Ac6NpO12 (R-3, rhombohedral); DFT (r2SCAN) (remark: the magnetic order is undecided); largest atomic moment: 1.05 μB; magnetisation: 0.03 T; lead of parallel spins over the best other order: 0.0 meV per magnetic atom
AsTeSe (C2/m, monoclinic); hybrid DFT (HSE06); calculated band gap: 0.65 eV
Mo2MnB2 (P4/mbm, tetragonal), (201) slab; DFT (r2SCAN); adsorption energy of H by r2SCAN: -0.87 eV; adsorption energy of N by r2SCAN: -1.38 eV; adsorption energy of H less that of N by r2SCAN: 0.517 eV
Zr2Sb2H (C2/m); r2SCAN+rVV10; net magnetic moment: 0.00 μB/atom
Fe6CoGe (P4/mmm); DFT (r2SCAN); bulk modulus: 165 GPa
Zr5Ga3 (P63/mcm, hexagonal); r2SCAN+rVV10; net magnetic moment: 0.15 μB/atom
alpha-arsenic telluride (C2/m, monoclinic), H_{i}; the study of a defect (r2SCAN+rVV10, against HSE06's band edges); defect's formation energy in mid-gap, under the growth that favours it: 1.75 eV
Ti4NiAg (P4/mmm); DFT (PBEsol); net magnetic moment: 0.00 μB/atom
Cu5FeO8 (F-43m), (100) surface; r2SCAN+U+rVV10; ionization energy: 6.27 eV
AgHg2AlS4 (I-42m, tetragonal), Fe_{Al}; r2SCAN, against HSE06's band edges; defect's acceptor level, above the valence-band top: 1.54 eV; defect's deepest level, from the nearer band edge: 0.02 eV
Al8Si (I4/mmm, tetragonal), (301) slab, slab: large; the study of adsorption in BEEF-vdW (on RPBE's structures); spread of the adsorption energy of Cl over BEEF-vdW's ensemble: 0.23 eV
La2Pt3ZnSi4 (P-4m2, tetragonal); DFT (r2SCAN); formation energy: -1.07 eV/atom
Pd8Ge2As (C2/m, monoclinic); DFT (r2SCAN); bulk modulus: 161 GPa
Co7Ni2 (P-31m, trigonal); DFT (PBEsol); bulk modulus: 242 GPa
tantalum(V) nitride (Cmcm, orthorhombic); DD-r2SCANH with spin-orbit coupling; calculated band gap: 2.27 eV
Cs2PbBi2 (Ibam, orthorhombic); r2SCAN+rVV10; density: 5.89 g/cm³; energy above competing phases: 109 meV/atom; cohesive energy: 2.30 eV/atom